Compound, Space group, Case, Theory, Density of states within about 0.4 eV of the Fermi level [states/eV per atom]
Sc2GeTe, P3m1, P3m1 order with 25% unlike pairs, LDA, 0.522